Calculated properties

Crystal  Functional  Remark  Energy required to break the bond at T = 0 K [eV]
gas-phase bond fission of HfCl4(PH3) yielding HfCl3(PH3) + Cl  PBE0-D3(BJ)//ωB97X-D3(BJ)  not checked against measurements  5.01
the gas-phase dissociation TiCl(OH) → TiCl + OH  PBE0-D3(BJ)//ωB97X-D3(BJ)  not checked against measurements  5.11
bond scission in a free Rh(PF3)3 molecule to form Rh(PF3)2 and PF3  PBE0-D3(BJ)//ωB97X-D3(BJ)  not checked against measurements  1.41
gas-phase bond fission of SiOFBr yielding SiFBr + O  PBE0-D3(BJ)//ωB97X-D3(BJ)  not checked against measurements  5.27